{"formula": "Be2Cs2K4O5", "sg": "C2/m, no. 12", "xc": "r2SCAN", "m*h,b [mₑ]": 18, "hole effective mass mh* at 11° from the (100) normal [mₑ]": 19}
{"formula": "Rb3NaTe2", "sg": "Ibam", "xc": "r2SCAN+rVV10", "hole effective mass along the c axis [mₑ]": 3.2, "mh* (∥ a) [mₑ]": 6.5, "m*h,b [mₑ]": 36}
{"formula": "SrCoAs2O7", "sg": "P21/c", "xc": "r2SCAN+U", "hole effective mass at 12 degrees from the crystallographic a direction [mₑ]": 22}
{"formula": "Cl6Cs3Tl", "sg": "P21/c, no. 14", "xc": "r2SCAN+rVV10", "m*h,b [mₑ]": 3.9, "mh* (∥ a) [mₑ]": 4.9, "effective mass of holes along c* [mₑ]": 46}